## amorphous InGaZnO$_4$ generated with a cooling rate of 3 K/ps, O atom (of a hydroxyl; neighbours Zn at 2.04 Å (which has 5 O), Ga at 2.06 Å (5 O), Zn at 2.15 Å (6 O); H at 0.972 Å; 0.97 Å from the defect) at interstitial H (charge -1; as a hydroxyl; nearest metals Zn at 2.5 Å, Zn at 2.6 Å, Ga at 2.7 Å, Zn at 2.8 Å and Ga at 3.2 Å)
LAK on r2SCAN geometries results
remark: such values missed their lab check; a learned potential made the glass; metals trap two of the electrons, and in HSE06 such forms are almost never as stable as charge +1; includes a lasting rearrangement of the glass
nuclear quadrupole coupling constant C_Q of ¹⁷O: -6.80 MHz
EFG asymmetry parameter η: 0.56